First-principles data

Task: estimate the PET-OMat-S (machine-learned potential) result for Ti3Cu6Al (No. 38).
Answer: bulk modulus 130 GPa

Q: What does r2SCAN+rVV10 give for a (10-10) slab of Ca2Cu3Zn (No. 194) (slab thickness = 9.2 Å) (remark: doubtful)?
A: The density of states within about 0.2 eV of the Fermi level is 0.519 states/eV per atom.